Calculated properties

At the rVV10 level, MoVSSe3 (P3m1) shows an E_f of -0.70 eV per atom. At the r²SCAN+D3(BJ) level, Ge2CO2 (I-4m2) shows an E_f of -0.78 eV per atom.